hausmannite (trimanganese tetroxide), element: Mn; PBEsol+U+V; mean linear-response U 6.86 eV; average intersite interaction V with the ligands from linear-response theory 0.97 eV; d character of the VBM (PBEsol+U+V) 27 %
Na3TaO4 (P2/c), element: Ta; PBEsol+U+V; mean linear-response U 3.18 eV; average intersite interaction V with the ligands from linear-response theory 0.84 eV; d character of the VBM (PBEsol+U+V) 0.0 %
chromium(III) bromide (R-3), element: Cr; PBEsol+U+V; mean linear-response U 5.87 eV; average intersite interaction V with the ligands from linear-response theory 0.28 eV; d character of the VBM (PBEsol+U+V) 2 %
MnVO4 (I4_1md), element: V; PBEsol+U+V; mean linear-response U 7.10 eV; average intersite interaction V with the ligands from linear-response theory 1.51 eV; d character of the VBM (PBEsol+U+V) 1 %